First-principles data

crystal; symmetry; case; method; remark; result
vacant As site near the interface of Al2O3 with As-terminated GaAs(001); -; 6.5 Å into the GaAs from interface 1, the upper As-terminated (001) face of GaAs against Al2O3, at a site bonded to 4 Ga; TASK; "one site in one model; the same calculation in HSE06 missed its lab check"; "U_eff = E(q+1) + E(q−1) − 2E(q) at q = +2 -0.47 eV; U_eff = E(q+1) + E(q−1) − 2E(q) at q = +1 1.30 eV"
bare Ir(111); -; "band of the bend of CH bonded to two C and Co (mixed with the C-C stretch of CH bonded to two C and Co; the 3rd highest in wavenumber of 6 such; 2 modes per cell) at the reacting site after the step CoCp(CO)2 → Co(C5H5)(CO)* + CO*, 1.0 nm² cell"; DFT-PBEsol; "such values missed their lab check in r2SCAN+rVV10; the product may have lower forms"; mean harmonic wavenumber weighted by IR intensity 1029 cm-1
Sn-doped polar orthorhombic HfO2 (Pca2₁) with Sn on 6.25% of cation sites; -; epitaxial constraint: polar phase (111), biaxial strain 0%, orientation of lowest energy for this phase, 1 SQS, Hf30Sn2O64; DFT (LDA); not checked against measurements; "shortest axis of the pseudocubic unit cell 4.974 angstrom; middle pseudocubic lattice parameter 4.998 angstrom; pseudocubic long-axis length 5.188 angstrom"
unfunctionalized NiAl(110); -; ordered monolayer of the phosphonic acid C4H11O3P (R-PO(OH)2 → RPO3H* + ½ H2, R = butyl), Γ = 4.33 molecules nm⁻², 1/cell; optB88-vdW on rev-vdW-DF2 geometries; not checked against measurements; monolayer formation energy per molecule from the uncoated substrate and the vapor (negative values favorable) -2.93 eV
monoclinic HfO2; -; aluminum–tantalum defect pair (Al_{Hf}–Ta_{Hf}), lowest-energy configuration for each charge state; DFT-HSE06; not checked against measurements; "Ω_rel at q = 0 -8.4 Å3; biaxial strain coefficient of the formation energy, (001) plane, tensile strain positive, charge state q = 0 250 meV/%; dE_f/dε (uniaxial stress ∥ [100], tensile ε > 0, q = 0) 61 meV/%"
transition state in the aqueous oxidation of the Ge-H bond of GeH2(SiH3)-H (a cluster model of SiGe) by peracetic acid with HF; -; "3 further explicit waters, etchant at 1 mol/L, its parts already together, one-step oxidation; at this point: Ge-O forms, H-O forms, Ge-H breaks and O-O breaks"; B3LYP-D4/C-PCM; -; "Ge–H distance to the leaving group 1.634 angstrom; magnitude of the imaginary wavenumber 779 cm-1; forming Ge–O bond distance 2.987 angstrom; bond angle between the attacking and departing groups 8 °"
amorphous InGaO_x (In/Ga = 1/5); -; O atom (bonded to 3 Ga at 1.86 to 2.18 Å), pristine, quenched model 3; DFT-r2SCAN; "such values missed their lab check; a learned potential made the glass"; "electric quadrupole coupling constant C_Q of the O-17 nucleus 5.68 MHz; asymmetry parameter η of the electric field gradient tensor 0.63"
near-interface O vacancy at the nitrided SiO2/Si(001) interface; -; z = 4.0 Å into a-SiO2 (z = 0 at interface 1), bonding neighbors: 2 Si; DFT-HSE06; "one site in one model; one charge is only metastable; this method missed its lab check; includes rebonding"; mass-weighted displacement ΔQ between charge states +1 and 0 11.3 amu^½ Å
initial complex of ScH2Cl with SiH4 on the gas-phase ligand-exchange pathway to ScH3 + SiH3Cl; -; spin multiplicity 1; ωB97X-D3(BJ); -; "H-Si Mayer bond order (extra bond between the reactants) 0.14; Hirshfeld partial charge summed over the first reactant's atoms -0.17 e"
HF2⁻-mediated Si–N bond breaking in the Si(OH)3-NHSi(NH2)3 cluster model of silicon nitride in water; -; 3 additional explicit water molecules, 1 M etchant, associative mechanism; B3LYP-D4/C-PCM; "this method missed its lab check; ωB97M-V's Si-N barriers are far below those from measured etch rates"; increase in Gibbs energy at 25 °C across the pair of points setting the barrier in ωB97M-V 73.5 kJ mol⁻¹
reaction cyclo[CH(SiI)CHCHCHCH]* → cyclo[CH(Si)CHCHCHCH]* + I* on Si/Ti-terminated C54-TiSi2(131) (axes a < b < c); -; -; rev-vdW-DF2; -; "I-Si bond length in the transition state (breaking bond) 4.20 angstrom; abs(ν_imag) at the TS, rigid slab 4 cm-1; net charge on the adsorbate at the saddle point (Bader partitioning) -1.74 e; ΔZPE‡ (forward) -0.01 eV"
3C-SiC; -; interstitial nitrogen atom, N↑ − N↓ equivalent to 1 μB at q = 0 and 0 μB at q = -1; HISS; this method missed its lab check; "(0/-1) defect level above the top of the valence band 2.65 eV; (0/-1) defect level below the bottom of the conduction band 0.10 eV"
loss of one Cl atom from adsorbed AlH3Cl to the surface, forming AlH3* and Cl*, on Al-terminated Ni2Al3(10-11); -; -; harmonic transition-state theory on RPBE//rev-vdW-DF2; -; "base-10 logarithm of the forward reaction rate constant in s⁻¹ at 200 °C 8.1; base-10 logarithm of the forward reaction rate constant in s⁻¹ at 300 °C 8.9; base-10 logarithm of the forward reaction rate constant in s⁻¹ at 400 °C 9.4; log10(k_rev/s⁻¹) at 300 °C, per site at unit coverages 7.7"
H-covered InN(0001)-2×2 with N adatoms; -; reaction NH2(g) + H* → NH3(g) (abstraction by a radical) at a surface N adatom, 1.30 nm² cell; r2SCAN+rVV10; "this method missed its lab check on barriers; the surface has already gained unpaired spins"; "transition-state energy relative to the adsorbed state 0.52 eV; max(Ej − Ei) over all states i and later states j of the reaction path, including the desorbed state 1.35 eV"
amorphous In-Zn oxide (In:Zn = 2:1); -; "O atom (bonded to 4 Zn; 3.41 Å from the defect) at an O vacancy (charge 0; the missing O was bonded to 1 In and 3 Zn; nearest metals Zn at 1.9 Å, In at 2.2 Å, Zn at 2.3 Å, Zn at 2.3 Å and In at 3.3 Å)"; DFT-r2SCAN; "such values missed their lab check; a learned potential made the glass; includes a lasting rearrangement of the glass"; "electric quadrupole coupling constant C_Q of the O-17 nucleus -2.26 MHz; asymmetry parameter η of the electric field gradient tensor 0.68"
β-Si3N4; P63/m; B on Si's site next to Si on N's site, on the N site with 3 Si neighbours at a mean 1.73 Å, net spin 0 μB at charge 0 and 1 μB at charge -1; DD-r2SCAN; "the same atoms are lower as another defect; one charge is never the lowest (negative U)"; "mass-weighted displacement ΔQ between charge states 0 and -1 3.06 amu^½ Å; ΔR_max between charge states 0 and -1 0.46 angstrom"
loss of one H atom from adsorbed HCOOH to the Ru(0001) surface, leaving COOH* and H*, at a C2H5 precoverage of 4.9 per nm²; -; lateral cell area: 1.02 nm²; RPBE//rev-vdW-DF2; "the layer has a lower arrangement that the search missed; the search may have missed a lower arrangement of the layer; the barrier may be far too high, as the top wasn't joined to the reactant; no saddle, as the path falls straight to the products; the reactant is unbound in this method, so this means little"; forward barrier on the proposed reaction coordinate, measured from the adsorbed reactant 0.54 eV
amorphous InGaZnO_x (In/Ga/Zn molar ratio 10/1/1); -; random O atom, defectless; r2SCAN with a full core hole; "such values missed their lab check; a learned potential made the glass"; "onset energy E_onset of the O K absorption edge at 0.25 Mb (average of 56 site values, 1 eV broadening, calibrated against the measured ZnO peak) 531.51 eV; min E_onset of the O K edge (56 sites, σ_abs = 0.25 Mb, broadening 1 eV, aligned to exp. ZnO peak) 530.87 eV; max E_onset of the O K edge (56 sites, σ_abs = 0.25 Mb, broadening 1 eV, aligned to exp. ZnO peak) 532.33 eV; standard deviation (1σ) of the O K-edge absorption onset over 56 sites 0.37 eV; average O K-edge XAS onset for the 5 atoms with 2 In and 1 Ga nearest neighbors (σ_abs = 0.25 Mb, 1 eV broadening, calibrated against the measured peak of ZnO) 531.58 eV; average O K-edge XAS onset for the 3 atoms with 2 In and 1 Zn nearest neighbors (σ_abs = 0.25 Mb, 1 eV broadening, calibrated against the measured peak of ZnO) 531.08 eV"
TiRu; Pm-3m; beryllium diffusing by the vacancy mechanism, Ti-site substitutional–vacancy pair, vacancy also on the Ti site; optB86b-vdW on r2SCAN geometries; "not checked against measurements; may not be converged with the cell's size"; solute–vacancy binding enthalpy at 0 K (positive when the pair is bound) -0.37 eV
O_i defect in amorphous In-Ga-Zn oxide, cation ratio In:Ga:Zn = 3:2:1; -; charge 0, as a peroxide ion, with O bonded to Ga at 1.88 Å, In at 2.26 Å, and O bonded to In at 2.10 Å, In at 2.24 Å; DFT-r2SCAN; a learned potential made the glass; "interatomic distance in the O–O bond 1.470 angstrom; ω_max of the defect (harmonic, host fixed) 901 cm-1; mean q_Bader of that O -0.70 e"
Ru(C6H6)* → Ru* + C6H6* step on aluminum/ruthenium-terminated RuAl(110); -; -; rev-vdW-DF2; this method puts whole depositions too far uphill; reaction energy at infinite separation of the adsorbed species 0.54 eV
Y2O3(111) (bixbyite, hydroxylated, 3.1 bridging OH/nm²); -; band of the antisymmetric Mo-O stretch of O bonded to Mo and Y (2 modes per cell) at the reacting site after the step O-H* + MoO2Cl2 → O-MoO2Cl* + HCl, A_cell = 1.9 nm²; DFT-PBEsol; "not checked against measurements; the product may have lower forms"; infrared intensity I⊥ (per cell, field perpendicular to the surface plane) 5.7 km/mol
formation of GeF(GeH3)2(OGeH3) and GeH4 from HF and Ge(GeH3)3(OGeH3) in aqueous solution; -; purely implicit solvation in pure water, undissociated molecules at 1 M; LC-ωPBE-D3(BJ)/SMD//B3LYP-D4; "checked against only a few measurements; the continuum hydrates HF too weakly"; Gibbs free energy of reaction at 25 °C -41.0 kJ mol⁻¹
amorphous InGaZnO_x (In/Ga/Zn molar ratio 2/1/3); -; "Zn atom (bonded to 4 O; to 5 O without the defect; 2.36 Å from the defect) at an O vacancy holding one H (charge -1; as H on metal; the missing O was bonded to 3 In and 1 Zn; nearest metals In at 2.0 Å, Zn at 2.4 Å, In at 2.4 Å, In at 2.5 Å and Zn at 2.9 Å)"; LAK on r2SCAN geometries; "such values missed their lab check; a learned potential made the glass; metals trap two of the electrons, and in HSE06 such forms are almost never as stable as charge +1; includes a lasting rearrangement of the glass"; zinc-67 quadrupolar coupling C_Q -28.1 MHz
OH-covered a-InGaZnO4 with 6.9 OH nm⁻²; -; "reaction O-H* + O-WCl4* → (O)2WCl3* + HCl (later ligand exchange; following O-H* + WCl5 → O-WCl4* + HCl; the grafted W is bonded to one O and one OH of the surface), lateral cell area of 1.16 nm²"; r2SCAN+rVV10; "charge probably enters the slab's conduction band, so it's sensitive to the k-mesh and method; may be largely strain; one patch of a glass that a learned potential made; other bonds change too; the reference surface relaxed to a lower form; the starting fragment isn't quite the equation's"; W-O bond length of the newly formed bond in the product 1.83 angstrom
free-standing (101) slab of tetragonal (P42/nmc) ZrO2 with 6 cation layers; -; indexed on a 3.6 × 3.6 × 5.2 Å cell, with 2 H2O taken up on each face, doped with 1 Sr for Zr and 1 O vacancy per 45 Å² cell, dopants in the outermost cation layer; one-shot HSE06 on r2SCAN+rVV10 orbitals and geometries; not checked against measurements; E_sol vs. SrO (rock salt, consumed) and ZrO2 (monoclinic, released) -1.443 eV per Sr
single Al adatom on the adsorbate-free W-terminated WC(0001) face; -; -; r2SCAN+rVV10; -; "shortest distance to an W atom at the most stable adsorption site 2.60 angstrom; elevation above the unadsorbed surface's outermost atom at the energetically lowest site 2.10 angstrom; Bader charge at the most stable site 0.61 e; absolute Hirshfeld spin moment of the adatom at its most stable site 0.76 Bohr magnetons"
Ga-site-doped GaSb (F-43m) with 5.5×10²⁰ Cd atoms per cm³ (3.12% of that sublattice); -; periodically arranged neutral impurities, cell dimensions from r2SCAN+rVV10 for the undoped crystal, no spin-orbit interaction; TASK on r2SCAN geometries; the same calculation in HSE06 missed its lab check; "calculated ΔEg (undoped host, same hole density, jellium background) 0.001 eV; blue shift of the absorption edge of the undoped host at the same hole concentration in jellium 0.505 eV; optical mass m_opt with the acceptors replaced by host atoms and jellium at the same hole count 0.307 m0; bare plasma energy of the undoped host with the same number of holes in jellium 1.57 eV"
gas-phase dissociative ionization e⁻ + Y(OH)(OiPr)2 → Y(OiPr)2⁺ + OH + 2 e⁻; -; -; B2GP-PLYP-D3(BJ)//ωB97X-D3(BJ); not checked against measurements; thermochemical threshold at 0 K 10.55 eV
H_Cu in Cu(100) (site depth 3.6 Å); -; H at the side of the vacancy, vacancy formation included; rev-vdW-DF2; -; "signed vertical distance of H above the clean slab's top atoms -3.55 angstrom; deviation of the hydrogen atom from the regular lattice position 1.70 angstrom; d_min(H–Cu) 1.81 angstrom; atoms-in-molecules (AIM) charge of hydrogen -0.20 e; max. host atom displacement 0.04 angstrom"
a perfect crystal of L12 Al3Sc; -; pulled normal to (210) at 0 K with the lateral lattice held and no shear, in its smallest cell, which allows no slip; DFT-r2SCAN; not checked against measurements; ideal strength in tension, taken as the highest normal stress 17.1 GPa
hydroxylated (101) face of α-cristobalite SiO2 with 4.9 OH nm⁻² present as single silanols; -; "band of the Si-O stretch of O bonded to Mo and Si (mixed with the bend of OH bonded to Si; one mode per cell) at the reacting site after the step O-H* + Mo(NMe2)4 → O-Mo(NMe2)3* + HNMe2, A_cell = 1.6 nm²"; r2SCAN+rVV10; "not checked against measurements; the product may have lower forms"; infrared intensity I⊥ (per cell, field perpendicular to the surface plane) 360 km/mol